Simulation summary

## gas-phase PtCl2(CO)2 + Zn(C2H5)2 ligand-exchange product complex before dissociation into Pt(C2H5)Cl(CO)2 and Zn(C2H5)Cl, singlet
r2SCAN-D4//ωB97X-D3(BJ) results
remark: not checked against measurements
H$_{rel}$ (298 K, separated reactants as zero): -154.4 kJ mol⁻¹

## the reaction CH3CHCH2* → CH2CHCH2* + H* on Ir(211)
rev-vdW-DF2 results
remark: not checked against measurements
surface reaction energy ΔE, each adsorbate in its own cell: -0.81 eV

## oxygen interstitial at the 40.5° asymmetric Σ23 grain boundary (5 -14 3)/(-5 -13 6) in body-centered cubic molybdenum, site ranked 2 of 86 from the most stable by a learned potential, 0.66 solute atoms per nm²
r2SCAN results
minimum O–Mo separation: 2.09 angstrom
net Bader charge of the O solute atom: -1.24 e
volume of the O solute's Voronoi cell: 11.5 Å3

## hafnium zirconate (Cmmm), In$_{Hf}$ defect, with the pure elements as reservoirs
r2SCAN with HSE06 band edges results
remark: not checked against measurements
ΔH$_{f}$ (E$_{F}$ = E$_{VBM}$ + E$_{g}$/2): 6.06 eV
stable charge state q at midgap E$_{F}$: -1 e

## polar orthorhombic (Pca21) Hf$_{0.5}$Zr$_{0.5}$O$_{2}$ with Cr on 6.25% of the cation sites and compensating vacancies on 1.56% of the O sites, stress-free, one quasi-random Hf15Zr15Cr2O63 cell, uniform polarization reversal with the polar and spacer layers swapping roles
LDA results
remark: not checked against measurements
energy of the switched state relative to the initial state, with the dopant sites unchanged: 18.3 meV per formula unit
P$_{s}$ = ΔP/2 along the c axis: 49.8 μC/cm²

## gas-phase reaction Zr(N(CH3)2)4 + SiH3NHSiH3 → Zr(N(SiH3)2)(N(CH3)2)3 + HN(CH3)2, second reactant: a molecular model of an imide bridge; surface modeled: silicon nitride
PW6B95-D3(BJ)//ωB97X-D3(BJ) results
remark: not checked against measurements
activation enthalpy at 298 K relative to the separated reactants on the singlet surface: -13.1 kJ mol⁻¹

## silicon dangling bond back-bonded to three oxygen atoms near the interface of SiO$_{2}$ with Si$_{0.75}$Ge$_{0.25}$(001) coherently strained to Si, 3.6 Å into the amorphous SiO2 from interface 2, total charge 0, reaction: Si-Cl + H2O → Si-OH + HCl
RPBE + transition-state theory with a kT/h prefactor results
remark: one path at one site in one model; not checked against measurements
log10 k_−1 (k_−1 in s⁻¹, reverse step, ZPE-corrected) at 125 °C: -4.2
log10 k_−1 (k_−1 in s⁻¹, reverse step, ZPE-corrected) at 400 °C: 3.0

## a-In-Ga-O (cation ratio In:Ga = 1:2), O atom (bonded to 2 In and 2 Ga; 2.32 Å from the defect) at an O vacancy (charge 0; the missing O was bonded to 1 In and 2 Ga; nearest metals Ga at 1.4 Å, Ga at 2.0 Å, In at 2.1 Å, Ga at 3.4 Å and Ga at 3.4 Å)
r2SCAN results
remark: such values missed their lab check; a learned potential made the glass
oxygen-17 quadrupolar coupling C_Q: -4.30 MHz
asymmetry parameter η of the electric field gradient tensor: 0.45

## Ta$_{4}$N$_{3}$ (I4/mmm), vacancy-assisted diffusion of substitutional W on Ta sites, an ordered alloy, rich limits set by the pure elements or spontaneous vacancies, ignoring other compounds
r2SCAN results
remark: this method missed its lab check; a lower path may be missing; diffusion in real samples may be far faster
Q with thermal equilibrium vacancies (Ta-rich limit): 4.29 eV
Q with thermal equilibrium vacancies (N-rich limit): 4.00 eV

## gas-phase dissociative electron attachment e⁻ + MeN=CH2 → CH2NCH2⁻ + H, parent molecule: N-methylmethanimine
PBE0-D3(BJ)//ωB97X-D3(BJ) results
remark: not checked against measurements
thermochemical onset at 0 K: 3.00 eV

## S substituting for one Ta atom at a depth of 1.2 Å in Si-terminated TaSi$_{2}$(10-12), S relaxes off the site
rev-vdW-DF2 results
remark: this method missed its lab check on pure metals; metastable, as the impurity lies lower away from the site
E$_{sub}$ (S from H$_{2}$S(g) − H$_{2}$(g), Ta to Ta(s)): 1.24 eV
segregation energy relative to the equivalent site 4.2 Å below the surface (negative if this site is favored): -2.53 eV

## As in place of one Si atom 0.6 Å below the Ni-terminated δ-Ni2Si(100) surface, axes b < a < c, As relaxes off the site
BEEF-vdW on rescaled rev-vdW-DF2 geometries results
remark: the same calculation in rev-vdW-DF2 missed its lab check on pure metals; the clean slab may be magnetic
substitution energy of As for Si (As referenced to gas-phase AsH$_{3}$ minus 3/2 H$_{2}$, Si to solid Si): -0.91 eV

## solid Ti(C9H18N2O)2 (C9H18N2O has SMILES CC1(C)C[N-]CCOCC[N-]C1), molecular crystal, space group P21/c, 4 formula units per primitive cell, hypothetical packing copied from the Zr analogue
r2SCAN-D4//rev-vdW-DF2 results
remark: the same calculation in rev-vdW-DF2 missed its lab check on differences between like compounds
energy of sublimation in the static-lattice approximation: 122.5 kJ mol⁻¹
ΔH$_{subl}$ at 298 K (est., static energy less 2RT): 117.5 kJ mol⁻¹
ΔE$_{disp}$ (D4 part of the static sublimation energy): 84.5 kJ mol⁻¹

## gas-phase ion-pair formation e⁻ + BEtCl2 → BCl2⁻ + C2H5⁺ + e⁻
B2GP-PLYP-D3(BJ)//ωB97X-D3(BJ) results
remark: not checked against measurements
thermochemical onset at 0 K: 11.17 eV

## polar Pca2_1 Hf$_{0.5}$Zr$_{0.5}$O$_{2}$(001) slab between the Ta faces of two TaN(111) electrodes shorted together, 4 cation planes thick, ordered alloy, rock-salt TaN strained to fit the film, abrupt single-domain model, polarization counted from cubic fluorite
r2SCAN+rVV10 results
remark: not checked against measurements
average out-of-plane polar cation–anion displacement in the bulk: 0.29 angstrom

## LuAu$_{2}$In (Fm-3m), r2SCAN structure
r2SCAN + spin-orbit coupling results
Sharvin conductance per unit area through the (001) plane: 0.635 ×10¹⁵ S/m²
Sharvin conductance per unit area through the (110) plane: 0.645 ×10¹⁵ S/m²
Sharvin conductance per unit area through the (111) plane: 0.677 ×10¹⁵ S/m²